| Crystal | Functional | Remark | Result |
|---|---|---|---|
| F-43m InSb(110) on F-43m YNiBi(110) | r²SCAN+rVV10 with HSE06 band edges | - | VBM of InSb relative to YNiBi -0.538 eV; CBM of InSb relative to YNiBi -0.668 eV |
| tetragonal WSi₂ (110)/tetragonal BaO₂ (001) stack | r²SCAN+rVV10 | - | shortest interatomic distance across the interface 1.77 Å; interface dipole barrier 0.710 eV |
| orthorhombic ScGe₂ (010)/orthorhombic CuSbS₂ (001) stack | r²SCAN+rVV10 | - | shortest interatomic distance across the interface 2.42 Å; interface dipole barrier -1.61 eV |
| zircon-type NbBO₄ (110)/monoclinic Pb₂O₃ (10-1) stack | r²SCAN+rVV10 | - | work of separation (WoS) 1.33 J/m^2; shortest interatomic distance across the interface 1.87 Å; interface dipole barrier 1.31 eV |
| cubic ScAuSn (100)/cubic BaSnO₃ (100) heterointerface | r²SCAN+rVV10 with HSE06 band edges | - | VBM of ScAuSn relative to BaSnO₃ 3.46 eV; CBM of ScAuSn relative to BaSnO₃ 1.03 eV |
| tetragonal TlInSe₂ (211)/orthorhombic BaB₂Se₆ (001) stack | r²SCAN+rVV10 | - | work of separation (WoS) 0.338 J/m^2; shortest interatomic distance across the interface 2.85 Å; interface dipole barrier -0.0149 eV |
| tetragonal ZrS (001)/cubic LiCl (100) stack, coincidence cell 2 | r²SCAN+rVV10 | - | shortest interatomic distance across the interface 3.18 Å; interface dipole barrier 0.201 eV |
| cubic LaPb₃ (100)/fcc Cu (100) stack | r²SCAN+rVV10 | - | work of separation (WoS) 2.20 J/m^2; shortest interatomic distance across the interface 2.83 Å; work function of LaPb₃ minus that of Cu -1.25 eV |
| Ti5Si3 on Ga2AsP(001) | r²SCAN with HSE06 band edges | this method failed a lab check: a barrier's change between two contacts on one III–V crystal; this method failed a lab check: a barrier's change between two nitrides or other such compounds on Si or Ge | electron injection barrier 0.963 eV; hole injection barrier 0.845 eV |
| Fm-3m Au(111) on I4/mmm Ca4Bi2O(001), fit 2 | r²SCAN+rVV10 | this method failed a lab check: work of separation | work of separation (WoS) 1.32 J/m^2 |
| TaCo₂Te₂ in bilayer form | r²SCAN+rVV10 | this method failed a lab check: work of separation | reversible work of separation per unit interface area 0.377 J/m^2 |
| amorphous SiO₂/HfO₂ with a mixed-oxide dipole layer (75% Ti, 25% Ga) | r²SCAN | a learned potential made the glass | V_t shift 0.003 V; extra thickness 2.34 Å; formation energy per cation from the crystalline oxide 0.202 eV |